Simulation summary

Crystal  System  Method  Remark  Result
Ru(0001), with a quarter layer of O in hcp hollows (2×2)  etch step *Ru + *OH + HBr(g) → *Ru-Br + H2O(g) (HBr turning OH into H2O; once the site has reacted with 1 HBr), 1.01 nm² cell  rev-vdW-DF2//r²SCAN+rVV10  not checked against measurements; a better way to the gas may need less; other bonds change too; the reference surface relaxed to a lower form  energy change on desorption of the gaseous product 0.29 eV
germanium on the gallium site near the interface of a-Al$_{2}$O$_{3}$ on a-InGaZnO$_{4}$  2.2 Å into the amorphous InGaZnO4 from interface 1  HISS  one site in one model; shallow levels aren't counted  only stable charge state within the gap of amorphous InGaZnO$_{4}$ 1 e